[r2SCAN] ZrHf3CN2 [I4mm, tetragonal], on the lattice of Hf3NbCN2: room-temperature resistivity = 35.5 μΩ cm
[PBEsol] ordered YGa0.5Al0.5 [Fm-3m, cubic]: bulk elastic modulus = 69 GPa
[PBEsol] Sn2OFBr [Cmme], +5.4% shear strain between [010] and [001]: frequency of the lowest Γ-point optical mode (negative values denote imaginary frequencies) = 48.21 cm⁻¹, orientationally averaged electronic relative permittivity ε_r,∞ = 6.455, long-wavelength refractive index n_∞ averaged over polarisation directions = 2.541
[HSE12+SOC] Al9LaSc2 [R-3m, rhombohedral]: average DOS within approximately ±0.4 eV of the Fermi level = 0.389 states/eV per atom
[r2SCAN] Hg2Cd3S4Te [Imm2, orthorhombic], +3% biaxial strain in the (100) plane: a = 4.417 Å, lattice parameter b = 4.173 Å, c-axis length = 30.66 Å, density = 5.843 g/cc, mean nearest-neighbour distance = 2.609 Å, min. Hg–1NN distance = 2.596 Å
[PET-OMAD-S (machine-learned potential)] PbHgCu2Se2Te2 [Fmm2, orthorhombic]: bulk elastic modulus = 50 GPa
[PET-OMat-S+D3(BJ) (machine-learned potential)] Ca5SrSe6 [C2/m, monoclinic]: formation energy per atom = -2.09 eV atom⁻¹
[LDA] In4GaAsSb4 [R3m]: average DOS within approximately ±0.2 eV of the Fermi level = 0.048 states/eV per atom
[PBEsol+D3(BJ)] AgSrI2Br [C2, monoclinic]: calculated minimum vertical band gap = 2.901 eV
[PBEsol] Fe3As2 [P-3m1]: frequency of the lowest Γ-point optical mode (negative values denote imaginary frequencies) = 123.0 cm⁻¹
[PET-MAD-S 1.6 (machine-learned potential)] Pb4P2IBr [P2/m, monoclinic]: formation energy per atom = -0.46 eV atom⁻¹
[HSE06+D3(BJ)] copper(I) cyanide [P6mm, hexagonal], on the lattice of AuCN: calculated minimum vertical band gap = 3.106 eV